compound, case, method, remark, net Pt growth per cycle (300 °C) [atoms/nm²]
"thermal ALD of Pt on Pt(111) from Pt(CH3)3Cp, then chd", "doses: 10 Pa for 2 s then 100 Pa for 10 s, with 5 s purges, chd: 1,3-cyclohexadiene", a mean-field microkinetic model on r2SCAN+rVV10//rev-vdW-DF2 (worse than guessing on published processes), "this model missed its lab check; the precursor already loosens a ligand as it lands; the model has no sink for the precursor's carbon, so any that stays limits growth; no growth of Pt, with solid C favoured; that may be false, as this functional puts deposition too far uphill; not yet steady", 0.00